Calculated properties

At the PBEsol level, ScInO3 (space group P63/mmc) (+3% biaxial strain in the (10-10) plane) shows an average in-plane stress (tensile positive) of 6.008 GPa.